{"formula": "TlAmS2", "sg": "R-3m", "xc": "r2SCAN+rVV10", "reflectance (450 nm) [%]": 24, "reflectance (550 nm) [%]": 29, "reflectance (633 nm) [%]": 24, "reflectance (650 nm) [%]": 23}
{"formula": "ZnZr3Hf2", "sg": "P4/mmm", "xc": "DFT (r2SCAN)", "reflectance (450 nm) [%]": 47, "reflectance (550 nm) [%]": 56, "reflectance (633 nm) [%]": 60, "reflectance (650 nm) [%]": 60}